{"formula": "lanthanum americium zirconium oxide LaAmZr₂O₇", "sg": "No. 74", "xc": "DFT-r2SCAN", "μ_0M [T]": 0.45}
{"formula": "silver manganese vanadium chloride AgMnVCl₆", "sg": "No. 163", "xc": "r2SCAN+U", "m* of holes parallel to the (001) plane [m₀]": 2.1, "hole eff. mass (c direction) [m₀]": 1.0}
{"formula": "ClCuO₂Pb", "sg": "No. 63", "xc": "r2SCAN+U", "Cu–O nearest-neighbor distance [Å]": 1.83, "Pb–O nearest-neighbor distance [Å]": 2.54, "Pb–Cl nearest-neighbor distance [Å]": 3.05}
{"formula": "As₂GdNdO₂Zn₂", "sg": "No. 99", "xc": "DFT-r2SCAN", "formation energy [eV atom⁻¹]": -2.00}
{"formula": "Ti₃Mn₂Pd intermetallic", "sg": "No. 123", "xc": "DFT-r2SCAN", "G [GPa]": 77.1, "Young's modulus [GPa]": 203, "Poisson ratio (ν)": 0.32, "crystallographic density D_x [g cm⁻³]": 7.21, "hydrostatic bulk modulus [GPa]": 186, "universal anisotropic index": 0.68}
{"formula": "Ba2B5O9(OH)", "sg": "P21/c", "xc": "r2SCAN + spin-orbit coupling", "valence-band spin splitting [meV]": 0.00, "VB spin-splitting coefficient α [eV Å]": 0.00, "spin splitting of the conduction band [meV]": 0.00, "conduction-band spin-splitting constant α [eV Å]": 0.00}
{"formula": "francium lithium dysprosium iodide Fr₂LiDyI₆", "sg": "No. 225", "xc": "DFT-HSE06", "remark": "4f levels left out", "calculated electronic band gap [eV]": 4.07}
{"formula": "Ga₅Al₇ intermetallic", "sg": "No. 12", "xc": "DFT-r2SCAN", "calculated electronic band gap [eV]": 0.00}